First-principles data

InGaZnO4 (R3m) with Ce on 11.1% of the In sites (1.4×10²¹ cm⁻³), crystal with Ga and Zn in separate layers, periodic array of neutral dopants, at the undoped r2SCAN lattice, no spin-orbit coupling | HSE06 on r²SCAN geometries (remark: not checked against measurements) | share of the conduction band edge on Ce: 1.4 % | spin splitting of the conduction band edge (minority minus majority): 0.001 eV